With HSE06 hybrid DFT, we obtain for LiMnF$_4$ (space group P2$_1$/c, #14) a calculated smallest direct gap of 4.24 eV. With r2SCAN meta-GGA, we obtain for Li6NiN3 (space group P2) a calculated smallest direct gap of 0.77 eV. Calculations on CsClO$_4$·H$_2$O (space group P2$_1$, #4) with r²SCAN+rVV10 yield a calculated smallest direct gap of 6.35 eV. With HSE06 hybrid DFT, we obtain for K$_2$Be$_2$O$_3$ (space group I2$_1$3, #199) a calculated smallest direct gap of 4.29 eV, a density ρ of 2.24 g/cm3 and a formation energy ΔE$_{cp}$ relative to the most competing phases of 78 meV atom⁻¹.